{"compound": "otherwise clean Si(001)-2×1 with a top layer of Ge", "system": "reaction SbH* → Sb* + H* (decomposition of an adsorbed fragment; the group's H moves to a surface Ge atom that is two bonds from its site) bridging the two atoms of one dimer (Ge and Ge), 2.36 nm² supercell", "method": "r²SCAN+rVV10", "remark": "its k-points omit Γ, so the gap may be too wide", "slab HOMO energy vs. vacuum before reaction [eV]": -5.08, "energy of the slab's lowest unoccupied state relative to the vacuum level before reaction [eV]": -4.38}